First-principles data

We ran BEEF-vdW on Sc4RuCo (#97) and found that its DOS within ~0.4 eV of EF is 1.057 states/eV per atom.

We ran AM05 on a neutral selenium vacancy defect in a sheet of Ta5Se2 (28-atom supercell) and found that its DOS within ~0.4 eV of EF is 0.643 states/eV per atom.

When Fe substituting for Co in ZrNbCoSi2 (I-4m2) (1 in 5) is calculated with r²SCAN, the DOS within ~0.4 eV of EF is 0.579 states/eV per atom, the spin polarisation near the Fermi level is -1.12 %, the net spin magnetic moment per cell is 11.16 μB and the maximum spin magnetic moment on a single atom is 2.590 μB.

When a neutral selenium antisite on the sulfur site (site 4 of 6) in TaMoS3Se (#156) (36-atom supercell) is calculated with HSE06+D3(BJ), the DOS within ~0.4 eV of EF is 0.300 states/eV per atom.

We ran r2SCAN+rVV10 on Ba3AlO (#221) and found that its DOS within ~0.4 eV of EF is 0.774 states/eV per atom.

When tin incorporated on the silicon sublattice in iron monosilicide (#221) (substituted fraction x = 1/16) is calculated with DFT-LDA, the DOS within ~0.4 eV of EF is 0.533 states/eV per atom.

When lanthanum incorporated on the vanadium sublattice (site 3 of 3) in pentavanadium octasulfide (#12) (substituted fraction x = 1/10) is calculated with r²SCAN, the DOS within ~0.4 eV of EF is 0.373 states/eV per atom, the spin polarisation near the Fermi level is 98.09 %, the net spin magnetic moment per cell is 16 μB and the maximum spin magnetic moment on a single atom is 1.955 μB.

We ran GGA-PBEsol on Os substituting for Fe in Nb5Fe (P4/mmm) (1 in 4) and found that its DOS within ~0.4 eV of EF is 0.950 states/eV per atom, its spin polarisation near the Fermi level is 6.04 %, its net spin magnetic moment per cell is 1.456 μB and its maximum spin magnetic moment on a single atom is 1.177 μB.

When rutile iridium dioxide is calculated with HISS, the DOS within ~0.4 eV of EF is 0.364 states/eV per atom.

When a neutral yttrium vacancy defect in YPd5Ga (#123) (28-atom supercell) is calculated with r2SCAN+D3(BJ), the DOS within ~0.4 eV of EF is 0.547 states/eV per atom.

We ran r2SCAN+rVV10 on a neutral Co-on-Zr antisite in Zr4Co7Ge6 (Im-3m) (34-atom cell) and found that its DOS within ~0.4 eV of EF is 0.506 states/eV per atom, its spin polarisation near the Fermi level is 9.25 %, its net spin magnetic moment per cell is 13 μB and its maximum spin magnetic moment on a single atom is 1.809 μB.

We ran r²SCAN on CdGaBiTe (#8) and found that its DOS within ~0.4 eV of EF is 0.057 states/eV per atom, its arithmetic mean of the Voigt and Reuss shear moduli is 19.08 GPa, its Young's modulus E in the Hill approximation is 49.54 GPa, its Poisson's ratio (Voigt–Reuss–Hill average) is 0.298, its longitudinal wave velocity of the polycrystalline aggregate is 3.217 km/s and its transverse wave speed cT in a polycrystalline solid is 1.725 km/s.

We ran SCAN+rVV10 on Mg4In2N (#141) and found that its DOS within ~0.4 eV of EF is 0.163 states/eV per atom.

When Ti2Nb8Ge3Si3 (#1) is calculated with OFR2, the DOS within ~0.4 eV of EF is 0.658 states/eV per atom.

When Ta3Ir (Pm-3n) is calculated with mBEEF, the DOS within ~0.4 eV of EF is 0.529 states/eV per atom.

We ran TM on a substitutional tantalum dopant in hcp yttrium (#194) (substituted fraction x = 1/36) and found that its DOS within ~0.4 eV of EF is 1.650 states/eV per atom.

When Au3Cu13 (#38) is calculated with r²SCAN, the DOS within ~0.4 eV of EF is 0.281 states/eV per atom.

When a neutral zinc vacancy defect (site 2 of 3) in Pt2Cu3Zn3 (#47) (32-atom supercell) is calculated with r2SCAN+SOC, the DOS within ~0.4 eV of EF is 0.264 states/eV per atom.

We ran GGA-PBEsol on Zr10Mo10B2C13 (#1) (pair in the far arrangement) and found that its DOS within ~0.4 eV of EF is 0.445 states/eV per atom.

When delafossite PdCoO2 (R-3m) is calculated with PBEsol+SOC, the DOS within ~0.4 eV of EF is 0.360 states/eV per atom.

We ran GGA-PBEsol on Ge substituting for Si (site 2 of 3) in Hf2WSi3C6 (P3m1) (1 in 9) and found that its DOS within ~0.4 eV of EF is 0.222 states/eV per atom.

When Si substituting for Pt (site 3 of 3) in Pt3Al (P4/mbm) (1 in 24) is calculated with r²SCAN, the DOS within ~0.4 eV of EF is 0.390 states/eV per atom.

We ran LDA (VWN) on FeNi4Zn3 (#123) and found that its DOS within ~0.4 eV of EF is 0.581 states/eV per atom, its spin polarisation near the Fermi level is -19.96 % and its maximum spin magnetic moment on a single atom is 2.491 μB.

When Ba5Ga2Al3Sn (#187) is calculated with r²SCAN, the DOS within ~0.4 eV of EF is 0.377 states/eV per atom.